monoclinic HfO2 in P21/c, Be on Hf's site, net spin 1 μB at charge -1 and 0 μB at charge -2 by DD-r2SCAN (remark: it has rearranged away from the named sites; one charge is never the lowest (negative U); from an extrapolated curve; such values missed their lab check) => reorganisation energy λ for q = -1, starting at the q = -2 equilibrium geometry 1.24 eV, Huang–Rhys S of the final charge state -1 after a vertical transition at the geometry of charge state -2 37